Computed values

## tetragonal ScNiGa5 (No. 123), neutral Ga_{Ni} center, relative to the pure elements, supercell of 28 atoms
r2SCAN results
defect formation energy: 2.6 eV

## VF3 (Pm-3m), neutral F vacancy, 32-atom cell, F-rich
PBEsol results
defect formation energy: 5.2 eV

## orthorhombic NaAlP2S6 (No. 43), neutral Na_{i} center, relative to the pure elements, supercell of 40 atoms
TM results
remark: doubtful: it includes the strain energy of another functional's geometry
defect formation energy: -0.3 eV

## YZr3Al8 (P3m1), neutral Zr-on-Al antisite (site 1 of 4), 36-atom cell, from the pure elements
TM results
remark: doubtful: it includes the strain energy of another functional's geometry
defect formation energy: 1.0 eV

## monoclinic Sc4PAsSb2 (No. 10), neutral As_{P} center, relative to the pure elements, supercell of 32 atoms
HSE06 results
remark: doubtful: it includes the strain energy of another functional's geometry
defect formation energy: 0.1 eV

## Mo2IrRh (Pmm2), neutral Mo-on-Rh antisite, 32-atom cell, from the pure elements
r²SCAN+SOC results
defect formation energy: 1.5 eV

## monoclinic TiTaO4 (No. 14), neutral Ta_{Ti} center, relative to the pure elements, supercell of 36 atoms
r²SCAN+D3(BJ) results
remark: doubtful: it includes the strain energy of another functional's geometry
defect formation energy: 1.9 eV

## triclinic In6GaAs6Sb (No. 1), neutral In_{i} center, relative to the pure elements, supercell of 28 atoms
N12 results
remark: doubtful
defect formation energy: 2.0 eV

## Ca2Pd3Bi (R-3m), neutral H interstitial, 24-atom cell, from the pure elements
PBEsol results
defect formation energy: -0.2 eV

## tetragonal Sc2Ir5B2Si (No. 127), neutral V_{B} center, relative to the pure elements, supercell of 40 atoms
HSE06 results
remark: doubtful: it includes the strain energy of another functional's geometry
defect formation energy: 0.7 eV

## tetragonal Ca2Pt4AgGa3 (No. 115), neutral Ca_{i} center, relative to the pure elements, supercell of 40 atoms
PBEsol results
defect formation energy: 1.1 eV

## monoclinic Ga2Al2BAs5 (No. 8), neutral B_{i} center, relative to the pure elements, supercell of 30 atoms
PET-OMat-S (machine-learned potential) results
defect formation energy: 1.5 eV

## trigonal Ba3FeTa2O9 (No. 164), neutral V_{O} center (next to 2 Ta), relative to the pure elements, supercell of 30 atoms
optB88-vdW results
remark: doubtful: it includes the strain energy of another functional's geometry
defect formation energy: 6.7 eV

## orthorhombic Hf2Ta2C3N (No. 47), neutral N_{C} center (next to 2 Hf and 4 Ta), relative to the pure elements, supercell of 32 atoms
r²SCAN+SOC results
remark: doubtful: it includes the strain energy of another functional's geometry
defect formation energy: -0.6 eV

## CaCu2AlS4 (I-42m), neutral S-on-Al antisite, 32-atom cell, from the pure elements
HSE06 results
remark: doubtful: it includes the strain energy of another functional's geometry
defect formation energy: 4.6 eV

## Ga7Al3 (P-1), neutral Ga vacancy (site 2 of 4), 30-atom cell, Ga-rich
r2SCAN results
defect formation energy: -0.1 eV

## monoclinic Pt5Pd2Zn (No. 12), neutral V_{Pt} center (next to 4 Pd, 6 Pt and 2 Zn), relative to the pure elements, supercell of 32 atoms
HSE06 results
remark: doubtful: it includes the strain energy of another functional's geometry
defect formation energy: 1.7 eV

## tetragonal LiAgAl2Se4 (No. 121), neutral V_{Al} center, relative to the pure elements, supercell of 40 atoms
AM05 results
remark: doubtful: it includes the strain energy of another functional's geometry
defect formation energy: 4.6 eV

## trigonal WMo2S3Se3 (No. 156), neutral V_{Se} center (site 2 of 3), relative to the pure elements, supercell of 36 atoms
r²SCAN+D3(BJ) results
defect formation energy: 2.9 eV

## hexagonal ScAs (scandium arsenide) (No. 194), neutral As_{i} center, 32-atom cell, Sc-rich growth conditions
r2SCAN results
defect formation energy: 5.4 eV

## rhombohedral Sc2Ru3Ni (No. 166), neutral Ni_{Ru} center, relative to the pure elements, supercell of 24 atoms
r2SCAN results
defect formation energy: 0.0 eV

## VPd9Zn2 (P4/mmm), neutral Pd vacancy (site 3 of 4), 48-atom cell, from the pure elements
r2SCAN results
defect formation energy: 1.4 eV

## hexagonal Ca2AgZn2P3 (No. 194), neutral P_{Ag} center, relative to the pure elements, supercell of 48 atoms
LDA results
remark: doubtful: it includes the strain energy of another functional's geometry
defect formation energy: 1.0 eV

## tetragonal La3Y12Sc (No. 123), neutral V_{Y} center (site 1 of 5), relative to the pure elements, supercell of 32 atoms
PET-MAD-S 1.6 (machine-learned potential) results
defect formation energy: 1.7 eV

## orthorhombic Hg7ZnTe8 (No. 38), neutral V_{Hg} center (site 4 of 4), relative to the pure elements, supercell of 32 atoms
r2SCAN results
defect formation energy: 1.5 eV

## rhombohedral K2PbCr2O8 (No. 166), neutral V_{O} center (site 2 of 2), relative to the pure elements, supercell of 26 atoms
r²SCAN+rVV10 results
defect formation energy: 3.2 eV

## tetragonal NbMo5Pt2 (No. 115), neutral V_{Pt} center, relative to the pure elements, supercell of 32 atoms
MACE-MPA-0 (machine-learned potential) results
defect formation energy: 3.5 eV

## cubic Nb6PdGa (No. 200), neutral C_{i} center, relative to the pure elements, supercell of 32 atoms
r²SCAN+rVV10 results
defect formation energy: 0.9 eV

## tetragonal Hf2TaNbC4 (No. 139), neutral N_{i} center, relative to the pure elements, supercell of 32 atoms
LAK results
remark: doubtful: it includes the strain energy of another functional's geometry
defect formation energy: 3.9 eV

## hexagonal Hf5CuSb3 (No. 193), neutral Hf_{Sb} center, relative to the pure elements, supercell of 36 atoms
PBEsol results
defect formation energy: 2.0 eV

## orthorhombic MoPt2Si3 (No. 26), neutral V_{Pt} center (10-fold site), relative to the pure elements, supercell of 24 atoms
MS1 results
remark: doubtful: it includes the strain energy of another functional's geometry
defect formation energy: 2.6 eV

## trigonal Mg3Zn5S5Se3 (No. 156), neutral V_{Zn} center (site 1 of 5), relative to the pure elements, supercell of 64 atoms
r2SCAN results
remark: doubtful
defect formation energy: 3.7 eV